| formula | case | method | remark | result |
|---|---|---|---|---|
| hydrogenated amorphous silicon, with 10% H (modelled as H12Si108) | one CO molecule | transition-state theory on r²SCAN+rVV10 | not checked against measurements; a learned potential made the glass; for the intact gas, which may also react with the glass; may be too low, as a cell with no path isn't counted; uncertain by an order of magnitude or more; a real film may be far more permeable; in some cells the gas is partly an ion, which semilocal DFT favours | log10 permeability in mol/(m s Pa) at 25 °C (dilute-gas limit, median of 2 cells) -47.7; log10 permeability in mol/(m s Pa) at 200 °C (dilute-gas limit, median of 2 cells) -35.9; log10 permeability in mol/(m s Pa) at 400 °C (dilute-gas limit, median of 2 cells) -29.8 |
| GaMe3 adsorbed on α-cristobalite SiO2(101) with 4.9 F per nm² | molecular adsorption, coverage 0.61 nm⁻² | ωB97M-V//r²SCAN+rVV10 | not checked against measurements | adsorption energy (negative if bound) -0.46 eV |
| a-HfO2/a-SiO2 stack | Si atom (bonded to 4 O at 1.58 to 1.71 Å; 3.1 Å from the defect's centre; 0.4 Å into the amorphous SiO2 from the interface) at interstitial H (charge +1; 2.3 Å into the amorphous SiO2 from the interface) in a stack | PBEsol ΔSCF on HSE06 geometries | atoms' shifts narrowly missed their lab check; one small model of the interface; includes a wider rearrangement of the stack; atoms move off their sites; the frozen core made Si's shifts 12% too large in test molecules | core-level shift (CLS) of Si 2p from its mean binding energy inside the pristine (defect-free) amorphous SiO2 -0.05 eV; Si 2p ΔBE (initial-state part, ref. mean BE inside a-SiO2 without the defect) 0.37 eV; final-state relaxation component of the silicon 2p photoemission shift from the average line inside the amorphous SiO2 before the defect is introduced -0.42 eV |
| clean (0001) facet of Ru | reaction Hf(MeCp)2Me(OMe) → Hf(MeCp)2(OMe)* + Me* (Hf(MeCp)2Me(OMe) = methoxo(methyl)bis(methylcyclopentadienyl)hafnium) at a full inhibitor layer of butanethiol (bound by BuSH → C4H9S* + ½ H2; 5.7 per nm²), lateral cell area: 1.57 nm² | optB88-vdW//r²SCAN+rVV10 | not checked against measurements; a surface atom is drawn up, over an unknown barrier; from a constrained structure, not a true saddle; the inhibitors move aside, over an unknown barrier | apparent barrier (transition state vs. separated reactants) 5.63 eV; E_TS − E_IS, with the adsorbed state as initial state (IS) 6.46 eV; increase in TS energy caused by the inhibitor, relative to the uninhibited surface, each at its best site 6.94 eV |
| w-GaN:Gd with Gd at 8.33% of cation sites | (0001) film, biaxial strain ε = -1%, one quasi-random cation arrangement in a Ga44Gd4N48 cell | DFT-PBEsol | not checked against measurements | longitudinal acoustic velocity along c (open circuit) 7.25 km s⁻¹ |
| P-4m2 Si3Ge with 2.08% of the Ge atoms replaced by P (2.5×10²⁰ cm⁻³) | ordered alloy phase, periodic dopants in the neutral charge state, undoped r2SCAN lattice vectors, spin-orbit effects omitted | DFT-r2SCAN | the same calculation in HSE06 missed its lab check; the sampled k-points may miss some valleys | E_F − E_V 0.781 eV; optical m* for n-type carriers 0.441 mₑ; bare free-carrier plasmon energy 0.886 eV |
| [Cu(C2H4NO2)2]⁻ in aqueous solution | distorted T-shaped, singlet, ligand bound by 2 amine N and 1 carboxyl O; ligand, in any protonation state: glycinate | B3LYP-D4/C-PCM with no outer waters | - | harmonic frequency of the highest-energy normal mode 3539 cm-1 |
| Rh(CH2CHCH2)(CO)2* + H* → Rh(CO)2* + CH3CHCH2* on Rh(211) | - | RPBE//rev-vdW-DF2 | this method puts whole depositions too far uphill | surface reaction energy ΔE, each adsorbate in its own cell -0.22 eV |